InAgSr2AsPH2 (No. 160)
functional: HSE06 hybrid DFT
theoretical band gap: 0.5 eV

Pt2PbO6 (No. 60)
functional: HSE06 hybrid DFT
theoretical band gap: 1.7 eV

ordered MoGa0.75Al4.25 (No. 5)
functional: DFT (PBEsol)
atomic volume: 15 A^3/atom

Hf2ZnSe4 (No. 227)
functional: r2SCAN, for the best-conducting or the mean polarisation
ħω_p of the lowest plasmon (most conductive polarisation or polarisation average): 1.63 eV